DFT results

PBE gives ordered Hf0.5Ti0.5Ge [Pmma, #51] (-1.5% (001) biaxial strain) a volume of 17 Å³ per atom.
LDA+U gives TiSnPb2O6 [P4mm, #99] (initial symmetry P4mm) a volume of 13 Å³ per atom.